Calculated properties

Q: What does r2SCAN give for V6N [P-31m]?
A: The electronic density of states near the Fermi level (within about 0.2 eV) is 1.277 states/eV per atom.

Q: What does MACE-MPA-0 (machine-learned potential) give for BiO4Sc [P2/c]?
A: The polycrystalline shear modulus in the Voigt-Reuss-Hill approximation is 61.00 GPa, the VRH-averaged elastic modulus E is 159.4 GPa, the highest Gamma-point phonon wavenumber of the calculated cell is 594.2 cm⁻¹, the ν_H is 0.306, the longitudinal sound velocity v_l (polycrystalline) is 5.742 km s⁻¹ and the transverse wave speed c_T in a polycrystalline solid is 3.033 km s⁻¹.